Computed values

Bi4TeSe5 in Cm | HSE06+D3(BJ) (remark: doubtful: it includes the strain energy of another functional's geometry) | ΔH_mix relative to Bi2Te3 (R-3m) and Bi2Se3 (R-3m): -0.394 meV atom⁻¹